First-principles data

compound & space group & case & functional & remark & result \\
\hline
Sr$_2$Ti$_2$Sb$_2$OF$_2$ & I4/mmm & (103) slab & r²SCAN & on the TiO side of (103), next to Ti & energy barrier for CH$_4$ dissociation from the molecularly adsorbed state (r²SCAN) 0.89 eV; CH$_4$ dissociation barrier starting from the gas-phase molecule at the r2SCAN level 0.67 eV; r2SCAN energy of CH$_4$ fragments coadsorbed on neighboring sites -0.01 eV; E$_{TS}$ for CH$_4$ dissociation in r2SCAN 0.67 eV \\
Ag$_2$CdSiSe$_3$S & Cm & (010) slab & r²SCAN & on (010), C next to Cd, H to Se & energy barrier for CH$_4$ dissociation from the molecularly adsorbed state (r²SCAN) 1.90 eV; CH$_4$ dissociation barrier starting from the gas-phase molecule at the r2SCAN level 1.73 eV; E$_{TS}$ for CH$_4$ dissociation in r2SCAN 1.73 eV \\
Na$_{17}$CaMg$_{18}$RhBi$_{17}$ & Cm & (001) slab & r²SCAN & on the Na8Ca side of (001), C next to Ca and Rh, H to Rh & energy barrier for CH$_4$ dissociation from the molecularly adsorbed state (r²SCAN) 0.61 eV; CH$_4$ dissociation barrier starting from the gas-phase molecule at the r2SCAN level 0.53 eV; r2SCAN energy of CH$_4$ fragments coadsorbed on neighboring sites -0.36 eV; E$_{TS}$ for CH$_4$ dissociation in r2SCAN 0.53 eV \\
Pd13Te3 & Fd-3m & (110) surface & r²SCAN & on the Pd4Te side of (110), next to Pd & energy barrier for CH$_4$ dissociation from the molecularly adsorbed state (r²SCAN) 0.79 eV; CH$_4$ dissociation barrier starting from the gas-phase molecule at the r2SCAN level 0.59 eV; r2SCAN energy of CH$_4$ fragments coadsorbed on neighboring sites 0.09 eV; E$_{TS}$ for CH$_4$ dissociation in r2SCAN 0.59 eV \\
Cu$_3$AsSe$_2$S$_2$ & C2 & (101) slab & r²SCAN & on (101), C next to Cu, H to Cu and Se & energy barrier for CH$_4$ dissociation from the molecularly adsorbed state (r²SCAN) 1.84 eV; CH$_4$ dissociation barrier starting from the gas-phase molecule at the r2SCAN level 1.76 eV; E$_{TS}$ for CH$_4$ dissociation in r2SCAN 1.76 eV \\
Li-Th-Cu compound LiThCu$_4$ & Cmmm & (110) slab & r²SCAN & on the ThCu side of (110), C next to Th, H to Cu and Th & energy barrier for CH$_4$ dissociation from the molecularly adsorbed state (r²SCAN) 0.70 eV; CH$_4$ dissociation barrier starting from the gas-phase molecule at the r2SCAN level 0.51 eV; E$_{TS}$ for CH$_4$ dissociation in r2SCAN 0.51 eV \\
Ir$_3$Te$_2$Se$_6$ & R$\bar{3}$ & (10$\bar{1}$1) slab & r²SCAN & on the Se side of (10−11), next to Ir & energy barrier for CH$_4$ dissociation from the molecularly adsorbed state (r²SCAN) 0.81 eV \\
La3Pd4Zn7 & C2/m & (001) surface & r²SCAN & on (001), C next to La, H to La and Pd & energy barrier for CH$_4$ dissociation from the molecularly adsorbed state (r²SCAN) 1.33 eV; CH$_4$ dissociation barrier starting from the gas-phase molecule at the r2SCAN level 1.14 eV; E$_{TS}$ for CH$_4$ dissociation in r2SCAN 1.14 eV \\
ordered TaGa$_{2.5}$Al$_{0.5}$ & I$\bar{4}$m2 & (114) slab & r²SCAN & on (114), next to Ta & energy barrier for CH$_4$ dissociation from the molecularly adsorbed state (r²SCAN) 0.95 eV; CH$_4$ dissociation barrier starting from the gas-phase molecule at the r2SCAN level 0.85 eV; E$_{TS}$ for CH$_4$ dissociation in r2SCAN 0.85 eV \\
palladium selenide (Pd$_{17}$Se$_{15}$) & Pm$\bar{3}$m & (100) slab & r²SCAN & on the Pd3Se2 side of (100), next to Pd & energy barrier for CH$_4$ dissociation from the molecularly adsorbed state (r²SCAN) 0.97 eV; CH$_4$ dissociation barrier starting from the gas-phase molecule at the r2SCAN level 0.74 eV; r2SCAN energy of CH$_4$ fragments coadsorbed on neighboring sites 0.55 eV; E$_{TS}$ for CH$_4$ dissociation in r2SCAN 0.74 eV \\
LaNiRhGa2 & P4/nmm & (112) surface & r²SCAN & on (112), C next to La and Rh, H to Rh & energy barrier for CH$_4$ dissociation from the molecularly adsorbed state (r²SCAN) 1.01 eV; CH$_4$ dissociation barrier starting from the gas-phase molecule at the r2SCAN level 0.78 eV; E$_{TS}$ for CH$_4$ dissociation in r2SCAN 0.78 eV \\
Cr3Ta9S16 & P-3m1 & (0001) surface & r²SCAN & on (0001), next to Ta & energy barrier for CH$_4$ dissociation from the molecularly adsorbed state (r²SCAN) 0.32 eV; E$_{TS}$ for CH$_4$ dissociation in r2SCAN -0.17 eV; r2SCAN energy of CH$_4$ fragments coadsorbed on neighboring sites -1.47 eV \\
yttrium zirconium tin antimonide (Y$_3$Zr$_2$Sn$_2$Sb) & I4/mmm & (001) slab & r²SCAN & on the Y side of (001), C next to Y, H to Sn and Y & energy barrier for CH$_4$ dissociation from the molecularly adsorbed state (r²SCAN) 1.59 eV; CH$_4$ dissociation barrier starting from the gas-phase molecule at the r2SCAN level 1.41 eV; E$_{TS}$ for CH$_4$ dissociation in r2SCAN 1.41 eV \\
Zr$_2$Nb$_3$AlGeSi$_2$ & P2$_1$ & (100) slab & r²SCAN & on (100), next to Nb and Zr & energy barrier for CH$_4$ dissociation from the molecularly adsorbed state (r²SCAN) 0.91 eV; CH$_4$ dissociation barrier starting from the gas-phase molecule at the r2SCAN level 0.77 eV; r2SCAN energy of CH$_4$ fragments coadsorbed on neighboring sites -0.35 eV; E$_{TS}$ for CH$_4$ dissociation in r2SCAN 0.77 eV \\